Computed values

hexagonal Ti5Si3 (P63/mcm), migration of the Zn interstitial by DFT-r2SCAN => local magnetic moment on Zn in the most stable configuration 0.03 Bohr magnetons, defect-induced volume change upon relaxation, lowest-energy state 14.2 Å^3, closest Zn-Ti contact in the lowest-energy structure 2.47 Å, closest Zn-Si contact in the lowest-energy structure 3.16 Å